DFT results

formula & space group & case & functional & remark & result \\
\hline
UCo$_2$Si$_2$ & Fmmm & +3% biaxial strain parallel to (001) & GGA-PBEsol & - & cell parameter a 5.581 Å; b-axis length 5.586 Å; lattice constant c 9.164 Å; volumetric mass density 9.580 g cm⁻³; average nearest-neighbor distance 2.419 Å; d$_{min}$(Si–first shell) 2.266 Å \\
PtAu$_2$Fe$_4$ & Cmmm & - & GGA-PBEsol & - & volumetric mass density 13.87 g cm⁻³; average nearest-neighbor distance 2.515 Å; cell parameter a 2.900 Å; b-axis length 23.50 Å; lattice constant c 2.855 Å; average Fe-site bond length (first coordination sphere) 2.634 Å \\
Mn3Ni2Cu & P3m1 & - & PET-OMat-S (machine-learned potential) & - & Hill shear modulus 87.21 GPa; Young's modulus (Voigt–Reuss–Hill average) 223.8 GPa; C$_{11}$ 305.3 GPa; C$_{12}$ 127.7 GPa; C$_{13}$ 86.77 GPa; C$_{33}$ 335.2 GPa \\
ε-indium monoselenide & P$\bar{6}$m2 & uniaxial [11$\bar{2}$0] strain of +3.6% & MACE-MPA-0+D3(BJ) (machine-learned potential) & - & E$_{strain}$ 6.045 meV/atom; uniaxial tensile stress (negative in compression) 1.720 GPa \\
CaPt2Au4 & I4/mmm & -2.4% uniaxial strain along [110] & PET-OMat-S (machine-learned potential) & - & E$_{strain}$ 5.784 meV/atom; uniaxial tensile stress (negative in compression) -4.131 GPa \\
Ta6WPd & I4/mmm & - & GGA-PBEsol & - & electronic density of states near the Fermi level (within about 0.2 eV) 0.587 states/eV per atom; Hill shear modulus 87.51 GPa; Young's modulus (Voigt–Reuss–Hill average) 232.7 GPa; C$_{11}$ 362.9 GPa; C$_{12}$ 153.9 GPa; C$_{13}$ 180.3 GPa \\
CdAlInS2Te2 & C2 & - & r²SCAN & - & volume 29.7 Å³/atom \\
HgTcF$_6$ & C2/m & +3.38% shear deformation between [001] and [010] & DFT-LDA & doubtful: the average over energy may be far from the value at the Fermi level itself, and can even change the other way & electronic density of states near the Fermi level (within about 0.2 eV) 1.496 states/eV per atom \\
ZnCdS4 & P21/c & - & HSE & - & calculated minimum direct energy gap 2.822 eV \\
PtPdGe$_2$ & Pmn2$_1$ & (001) biaxial strain, ε$_∥$ = +1.5%, ε$_⊥$ = 0 & GGA-PBEsol & - & electronic density of states near the Fermi level (within about 0.2 eV) 0.266 states/eV per atom; E$_{strain}$ 7.480 meV/atom; half-trace of the in-plane stress tensor (compression negative) 4.804 GPa \\
NbPt2SSe5 & P3m1 & - & PET-MAD-S 1.6 (machine-learned potential) & doubtful: it includes the strain energy of another functional's geometry & ΔE$_f$ -0.61 eV atom⁻¹ \\
LaLiCu$_2$Ni$_2$ & P$\bar{3}$m1 & -1% biaxial strain parallel to (10$\bar{1}$0) & GGA-PBEsol & - & electronic density of states near the Fermi level (within about 0.2 eV) 0.513 states/eV per atom; E$_{strain}$ 0.975 meV/atom; half-trace of the in-plane stress tensor (compression negative) -0.903 GPa \\